formula, symmetry, case, method, remark, result
Hf2Pd3In(10-10) surface, "P-3m1, #164", t_film = 8.0 Å, PBEsol, -, density of states within about 0.2 eV of the Fermi level 0.757 states/eV per atom
Mg5Zr4(110) surface, "I4/mmm, #139", t_film = 13.9 Å, LDA, -, density of states within about 0.2 eV of the Fermi level 1.313 states/eV per atom
YRhPO, P4/nmm, "(100) surface, 5.9 Å film", MS-B86bl, -, density of states within about 0.2 eV of the Fermi level 0.479 states/eV per atom
Cs2TcBr6(110) surface, "Fm-3m, #225", t_film = 14.8 Å, r2SCAN, -, density of states within about 0.2 eV of the Fermi level 1.592 states/eV per atom
MoNi2(001) surface, "Cmcm, #63", t_film = 10.4 Å, r2SCAN, -, density of states within about 0.2 eV of the Fermi level 0.737 states/eV per atom
AuCu3Sn4(10-10) surface, "P-3m1, #164", t_film = 3.6 Å, PBEsol, doubtful, density of states within about 0.2 eV of the Fermi level 0.442 states/eV per atom
Y5RuIr4, P4/mmm, "(110) surface, 7.2 Å film", PBEsol, doubtful, density of states within about 0.2 eV of the Fermi level 0.649 states/eV per atom
PtTe5(100) surface, "Cmmm, #65", t_film = 8.2 Å, HSE12, doubtful, density of states within about 0.2 eV of the Fermi level 0.473 states/eV per atom
MgLa3Al, Cmcm, "(001) surface, 5.4 Å film", BLYP, -, density of states within about 0.2 eV of the Fermi level 1.198 states/eV per atom
VCo2Si3, "R3m, #160", -, HSE06, -, density of states within about 0.2 eV of the Fermi level 0.291 states/eV per atom
Sc3GeS2, -, "(001) film, about 11 Å thick ({110} on the underlying cubic axes), with Al for the outermost Sc", r2SCAN, -, density of states within about 0.2 eV of the Fermi level 0.401 states/eV per atom
NbMo3S8, "Cm, #8", "nanosheet, 2-layer-thick film", r2SCAN, -, density of states within about 0.2 eV of the Fermi level 0.281 states/eV per atom
CoAu2AgIn(11-20) surface, "P3m1, #156", t_film = 8.7 Å, PBEsol, -, density of states within about 0.2 eV of the Fermi level 0.886 states/eV per atom; spin polarisation near the Fermi level -56.98 %; largest spin moment on one atom 1.593 μB
Sn4SbP2(10-11) surface, "R-3m, #166", t_film = 7.0 Å, PBEsol, -, density of states within about 0.2 eV of the Fermi level 0.326 states/eV per atom
Ti4NiZn, P4/mmm, "(110) surface, 6.3 Å film", r2SCAN, -, density of states within about 0.2 eV of the Fermi level 0.769 states/eV per atom; spin polarisation near the Fermi level 24.96 %; largest spin moment on one atom 1.159 μB
La3In2Ga2(010) surface, "C2/m, #12", t_film = 10.4 Å, r2SCAN, -, density of states within about 0.2 eV of the Fermi level 0.849 states/eV per atom
dihafnium nitride(010) surface, "Pnnm, #58", t_film = 8.2 Å, HSE06, -, density of states within about 0.2 eV of the Fermi level 0.626 states/eV per atom
CoNi3Cu2, P-3m1, "(0001) surface, 18.2 Å film", HSE06, -, density of states within about 0.2 eV of the Fermi level 0.256 states/eV per atom; spin polarisation near the Fermi level 3.43 %; largest spin moment on one atom 2.176 μB
La5In3, I4/mcm, "(101) surface, 11.0 Å film", HISS, -, density of states within about 0.2 eV of the Fermi level 0.765 states/eV per atom
YPo(001) surface, "Fm-3m, #225", t_film = 9.4 Å, HSE06, -, density of states within about 0.2 eV of the Fermi level 0.442 states/eV per atom
MnNiSe2, "P-3m1, #164", -, PBEsol+SOC, doubtful, "density of states within about 0.2 eV of the Fermi level 0.329 states/eV per atom; largest spin moment on one atom 3.946 μB; largest orbital moment on one atom, in size 0.083 μB"
Fe5Al4Si(101) surface, "P4/mmm, #123", t_film = 5.5 Å, r2SCAN, -, density of states within about 0.2 eV of the Fermi level 0.528 states/eV per atom; spin polarisation near the Fermi level -31.78 %; largest spin moment on one atom 2.931 μB
PdNi2Si4(10-11) surface, "R-3m, #166", t_film = 12.6 Å, r2SCAN, -, density of states within about 0.2 eV of the Fermi level 0.356 states/eV per atom
Y2GaSi2, -, "slab cut parallel to the (100) plane, thickness t ≈ 8 Å (ordered-cell indices)", PBEsol, -, density of states within about 0.2 eV of the Fermi level 0.622 states/eV per atom
LaNi4Si2(101) surface, "I4/mcm, #140", t_film = 12.8 Å, r2SCAN, -, density of states within about 0.2 eV of the Fermi level 0.633 states/eV per atom
NbRhAu(110) surface, "I4mm, #107", t_film = 9.5 Å, r2SCAN+SOC, -, density of states within about 0.2 eV of the Fermi level 0.536 states/eV per atom
Sr3InAlSi2(010) surface, "Imm2, #44", t_film = 11.9 Å, r2SCAN, -, density of states within about 0.2 eV of the Fermi level 0.407 states/eV per atom
MnCu2Zn6, "C2/m, #12", -, PBEsol, not the ground state, density of states within about 0.2 eV of the Fermi level 0.427 states/eV per atom; spin polarisation near the Fermi level -34.31 %; shear modulus (Hill average) 33.77 GPa; Young's modulus (Hill average) 92.28 GPa; largest spin moment on one atom 3.149 μB; Poisson's ratio (Hill average) 0.366
TaRu, -, "slab cut parallel to the (010) plane, approximately 10 Å thick", HSE06, -, density of states within about 0.2 eV of the Fermi level 0.488 states/eV per atom
MnFe7(100) surface, "I4/mmm, #139", t_film = 7.9 Å, HISS, -, density of states within about 0.2 eV of the Fermi level 0.266 states/eV per atom; spin polarisation near the Fermi level -0.06 %; largest spin moment on one atom 4.050 μB
La5Ag4(010) surface, "C2/m, #12", t_film = 8.0 Å, HSE03, -, density of states within about 0.2 eV of the Fermi level 0.987 states/eV per atom
TaNbSi, -, "slab cut parallel to the (110) plane, ~9 Å slab cut parallel to {112} of the tetragonal parent structure, with W occupying the outermost Ta sites", AM05, -, density of states within about 0.2 eV of the Fermi level 0.765 states/eV per atom